DFT results

Y12Ni5Zn (space group Immm) was studied in r2SCAN, where its formation energy equals -0.25 eV/atom. PtP2Br8 (space group C2/m) was studied in r2SCAN, where its r2SCAN gap without the coupling equals 1.47 eV.